When C10H11NTe (space group P-1) is calculated with r2SCAN+rVV10, the tellurium 5s occupation number per atom is 1.7, the Te 5s-band center vs. VBM (occupied states) is -10.30 eV, the tellurium 5p occupation number per atom is 3.6 and the Te 5p-band center vs. VBM (occupied states) is -2.49 eV.
When orthorhombic YRhAgAu (space group No. 47) is calculated with r²SCAN, the yttrium 4d occupation number per atom is 2.1, the occupied Y 4d band center relative to the Fermi level is -3.41 eV, the rhodium 4d occupation number per atom is 8.6, the occupied Rh 4d band center relative to the Fermi level is -2.25 eV, the silver 4d occupation number per atom is 9.8 and the occupied Ag 4d band center relative to the Fermi level is -5.48 eV.